Within r2SCAN, MgZrRhIr [F-43m] is found to have a mean Bader basin volume (Mg) of 5.1 Å³, a mean Bader basin volume (Zr) of 12.3 Å³, a mean Bader basin volume (Rh) of 21.6 Å³ and a mean Bader basin volume (Ir) of 25.8 Å³.

Within r2SCAN, Ba3Cu4Si2 [C2/m] is found to have a mean Bader basin volume (Ba) of 29.4 Å³, a mean Bader basin volume (Cu) of 19.9 Å³ and a mean Bader basin volume (Si) of 25.1 Å³.

Within r2SCAN+rVV10, disodium hexabromoplatinate (Na2PtBr6) [R-3] is found to have a mean Bader basin volume (Na) of 9.9 Å³, a mean Bader basin volume (Pt) of 16.2 Å³ and a mean Bader basin volume (Br) of 35.2 Å³.

Within r2SCAN, MnPt3Sb8 [R-3] is found to have a mean Bader basin volume (Mn) of 13.9 Å³, a mean Bader basin volume (Pt) of 22.9 Å³ and a mean Bader basin volume (Sb) of 24.5 Å³.

Cu2CoSiO5 [C2/m] was studied in r2SCAN+U, where its mean Bader basin volume (Cu) equals 11.5 Å³, its mean Bader basin volume (Co) equals 9.6 Å³, its mean Bader basin volume (Si) equals 2.9 Å³ and its mean Bader basin volume (O) equals 13.4 Å³.

Nb2Ru3Sn [Cmmm] was studied in r2SCAN, where its mean Bader basin volume (Nb) equals 13.1 Å³, its mean Bader basin volume (Ru) equals 17.9 Å³ and its mean Bader basin volume (Sn) equals 16.0 Å³.

AgBSe2 [P-1] was studied in r2SCAN+rVV10, where its mean Bader basin volume (Ag) equals 21.4 Å³, its mean Bader basin volume (B) equals 7.5 Å³ and its mean Bader basin volume (Se) equals 32.3 Å³.

TlCoS4 [P-1] was studied in r2SCAN+rVV10, where its mean Bader basin volume (Tl) equals 30.1 Å³, its mean Bader basin volume (Co) equals 9.8 Å³ and its mean Bader basin volume (S) equals 23.8 Å³.

Y5Co2Ag2 [P-1] was studied in r2SCAN, where its mean Bader basin volume (Y) equals 18.0 Å³, its mean Bader basin volume (Co) equals 27.0 Å³ and its mean Bader basin volume (Ag) equals 33.9 Å³.

Within r2SCAN, Mg2PtAu [P4/mmm] is found to have a mean Bader basin volume (Mg) of 5.3 Å³, a mean Bader basin volume (Pt) of 28.2 Å³ and a mean Bader basin volume (Au) of 26.9 Å³.

Within r2SCAN+U, Rb2NpCl6 [Fm-3m] is found to have a mean Bader basin volume (Rb) of 30.4 Å³, a mean Bader basin volume (Np) of 17.9 Å³ and a mean Bader basin volume (Cl) of 34.4 Å³.

BiSbSeBr [R-3m] was studied in r2SCAN+rVV10, where its mean Bader basin volume (Bi) equals 23.9 Å³, its mean Bader basin volume (Sb) equals 36.3 Å³, its mean Bader basin volume (Se) equals 33.9 Å³ and its mean Bader basin volume (Br) equals 35.9 Å³.

Hg2Tl6SeS2 [C2/m] was studied in r2SCAN+rVV10, where its mean Bader basin volume (Hg) equals 32.0 Å³, its mean Bader basin volume (Tl) equals 31.2 Å³, its mean Bader basin volume (Se) equals 32.0 Å³ and its mean Bader basin volume (S) equals 27.5 Å³.

Within r2SCAN+U+rVV10, K5VI8 [Cmmm] is found to have a mean Bader basin volume (K) of 22.9 Å³, a mean Bader basin volume (V) of 12.0 Å³ and a mean Bader basin volume (I) of 55.7 Å³.

Ni20AlB14 [Fm-3m] was studied in r2SCAN, where its mean Bader basin volume (Ni) equals 9.6 Å³, its mean Bader basin volume (Al) equals 4.5 Å³ and its mean Bader basin volume (B) equals 7.0 Å³.

Within r2SCAN, NbPdGe [Pnma] is found to have a mean Bader basin volume (Nb) of 15.1 Å³, a mean Bader basin volume (Pd) of 17.0 Å³ and a mean Bader basin volume (Ge) of 15.5 Å³.

Within r2SCAN, Rb2CeTeO6 [Fm-3m] is found to have a mean Bader basin volume (Rb) of 20.8 Å³, a mean Bader basin volume (Ce) of 15.6 Å³, a mean Bader basin volume (Te) of 8.7 Å³ and a mean Bader basin volume (O) of 13.8 Å³.

NdMoO4Cl [Pbam] was studied in r2SCAN, where its mean Bader basin volume (Nd) equals 16.6 Å³, its mean Bader basin volume (Mo) equals 11.2 Å³, its mean Bader basin volume (O) equals 17.0 Å³ and its mean Bader basin volume (Cl) equals 32.3 Å³.

Within r2SCAN+U+rVV10, Rb3CrCl7 [P4/mbm] is found to have a mean Bader basin volume (Rb) of 27.9 Å³, a mean Bader basin volume (Cr) of 8.5 Å³ and a mean Bader basin volume (Cl) of 31.0 Å³.

Within r2SCAN, NaPaOSe2 [Cmcm] is found to have a mean Bader basin volume (Na) of 10.5 Å³, a mean Bader basin volume (Pa) of 18.4 Å³, a mean Bader basin volume (O) of 16.6 Å³ and a mean Bader basin volume (Se) of 33.6 Å³.

monoclinic UMo5O16 was studied in r2SCAN+U, where its mean Bader basin volume (U) equals 15.3 Å³, its mean Bader basin volume (Mo) equals 9.7 Å³ and its mean Bader basin volume (O) equals 14.2 Å³.

Within r2SCAN, Co2Ni6Cu3 [R-3m] is found to have a mean Bader basin volume (Co) of 10.4 Å³, a mean Bader basin volume (Ni) of 10.9 Å³ and a mean Bader basin volume (Cu) of 10.7 Å³.

Cs2CeInBr6 [Pmmn] was studied in r2SCAN+U, where its mean Bader basin volume (Cs) equals 42.4 Å³, its mean Bader basin volume (Ce) equals 20.8 Å³, its mean Bader basin volume (In) equals 31.5 Å³ and its mean Bader basin volume (Br) equals 44.0 Å³.

LaIn2 [Fd-3m] was studied in r2SCAN, where its mean Bader basin volume (La) equals 26.3 Å³ and its mean Bader basin volume (In) equals 27.8 Å³.